| Crystal | System | Method | Remark | Reaction energy to the adsorbed products, relative to the separated reactants [eV] |
|---|---|---|---|---|
| amorphous HfO2 with 6.7 F per nm² | reaction MoCl5 → MoCl4* + Cl* at a full inhibitor layer of butanethiol (bound by BuSH + F* → C4H9S* + HF; 4.2 per nm²), less one molecule per cell,, 1.19 nm² cell | optB88-vdW//r2SCAN+rVV10 | not checked against measurements; in the adsorbed product the ligand only bridges to the surface; one patch of a glass that a learned potential made; the slab has a lower form | -0.54 |